compound, case, functional, theoretical band gap [eV], experiment
zinc blende cadmium monosulfide, ε_biax = -1% in the (110) plane, HSE06 hybrid DFT, 1.89, "unstrained CdS (β, zincblende, F-43m): band gap = 2.5 eV"